DFT results

Q: What does r²SCAN give for TaZr3N in Pm-3m, cubic?
A: The mean atomic volume is 18.1 Å3/atom.

Q: What does MACE-MPA-0 (machine-learned potential) give for Na replacing Mo in β-molybdenum diboride in R-3m, rhombohedral (1/8 substitution)?
A: The substitution energy is 3.59 eV.

Q: What does GGA-PBEsol give for PtZr2Ge in P2_1/m, monoclinic?
A: The electronic DOS in a window of about ±0.2 eV centered on the Fermi energy is 0.783 states/eV per atom, the shear modulus (VRH average) is 65.20 GPa, the Young's modulus E in the Hill approximation is 171.3 GPa, the Poisson's ratio (Voigt–Reuss–Hill average) is 0.314, the longitudinal wave velocity of the polycrystalline aggregate is 4.933 km/s and the transverse elastic wave velocity in the polycrystal is 2.568 km/s.

Task: estimate the r²SCAN result for a neutral O vacancy (3-fold site) in Lu2Ti2O7 in C2/m (33-atom cell, from the pure elements).
Answer: formation energy E_f 6.54 eV

Task: estimate the rev-vdW-DF2 result for the Rh3Ru (0001) surface in P6_3/mmc, hexagonal (thickness t = 4.3 Å) (remark: doubtful: it includes the strain energy of another functional's geometry).
Answer: surface energy γ 2.49 J m⁻²

Task: estimate the r²SCAN result for a neutral Mn vacancy defect (site 1 of 2) in Ni12FeMn3 in Cmmm, orthorhombic (supercell size: 32 atoms).
Answer: electronic DOS in a window of about ±0.4 eV centered on the Fermi energy 0.669 states/eV per atom, degree of spin polarisation around E_F -44.41 %, M_tot per cell 40 μ_B and largest local magnetic moment (spin contribution) 3.667 μ_B

Task: estimate the r2SCAN+D3(BJ) result for Nb2Hf2SeS3Te4 in P1, triclinic.
Answer: formation enthalpy -1.07 eV/atom

Q: What does r2SCAN+D3(BJ) give for Cl substituting for Te in skippenite (Bi2Se2Te) in R-3m (14.3% Cl)?
A: The length of lattice vector a is 4.243 Å, the lattice constant c is 29.78 Å, the mean dopant–neighbour distance over the 6 closest atoms is 3.245 Å and the change in cell volume per atom is 0.421 %.

Task: estimate the HSE result for a neutral S vacancy defect (site 3 of 6) in a sheet of ordered HfS1.5Se0.5 (supercell size: 36 atoms).
Answer: calculated largest E_g near the Fermi energy 1.880 eV

Q: What does HSE give for PbSnLa4Ge4 in P4/m, tetragonal?
A: The electronic DOS in a window of about ±0.4 eV centered on the Fermi energy is 0.326 states/eV per atom.

Task: estimate the r²SCAN result for Nb4CuSi in P4/mcc.
Answer: length of lattice vector a 6.208 Å and lattice constant c 5.031 Å

Task: estimate the DFT-LDA result for the PdIr4Sc5 (110) surface in P4/mmm, tetragonal (thickness t = 6.7 Å).
Answer: work function Φ 3.86 eV